Simulation summary

## W3MoS4Se2Te2 (P3m1), neutral point defect Mo_Se (site 2 of 2), periodic cell with 36 atoms
DFT (PBEsol) results
remark: doubtful: the moment doesn't fit the electron count, so bands are partly filled on this k-mesh
net spin magnetic moment per cell: 1.724 Bohr magnetons
maximum local spin moment: 1.697 Bohr magnetons